Calculated properties

Compound & System & Method & Remark & Result \\
\hline
c-C(CHCH)CH(O)CHCHCHCH/Ru(10-11) & - & rev-vdW-DF2 & - & net Bader charge of the adsorbate -1.32 e; Δφ on adsorption at 0.93 nm² per adsorbate -1.05 eV; upper end of the adsorbate's harmonic vibrational spectrum 3086 cm-1 \\
SiH2OH* on Mo(111) & - & rev-vdW-DF2 & - & net Bader charge of the adsorbate -0.72 e; Δφ on adsorption at 1.2 nm² per adsorbate -0.11 eV; upper end of the adsorbate's harmonic vibrational spectrum 3590 cm-1 \\
SiH4 on an amorphous SiO2 film surface with [OH] = 4.1 nm⁻² & not dissociated, surface concentration 0.69E14 cm-2 & r2SCAN+rVV10 & one small patch, and a learned potential made the glass; the surface is metastable, as it has a lower form & net Bader charge of the adsorbate 0.01 e; adsorption-induced vacuum level shift -0.01 eV \\
Ti(N(CH3)2)2(NH2)Cp adsorbed on N/Ti-terminated TiN(100) & - & rev-vdW-DF2 & some starts fell apart, so it may be short-lived & net Bader charge of the adsorbate -0.71 e; Δφ on adsorption at 1.34 nm² per adsorbate 0.13 eV; upper end of the adsorbate's harmonic vibrational spectrum 3470 cm-1 \\
RhO(chd) adsorbed on Rh(211) & chd: 1,3-cyclohexadiene & rev-vdW-DF2 & - & net Bader charge of the adsorbate -0.38 e; Δφ on adsorption at 1.07 nm² per adsorbate -0.62 eV; upper end of the adsorbate's harmonic vibrational spectrum 3058 cm-1 \\
SiH4/Si(111):Cl, with each top-layer Si bonded to a single Cl & not dissociated, surface concentration 0.87E14 cm-2 & r2SCAN+rVV10 & - & net Bader charge of the adsorbate 0.01 e; adsorption-induced vacuum level shift 0.00 eV \\